DFT results

β-silicon nitride [P6_3/m, no. 176], iron substitutional on silicon (FeSi), charge -2, 4 unpaired electrons by r2SCAN => smallest eigenvalue of the on-site force-constant matrix of Fe 9.7 eV/Å², middle eigenvalue of the on-site force-constant matrix of Fe 16.3 eV/Å², on-site IFC of Fe (stiffest axis) 19.1 eV/Å²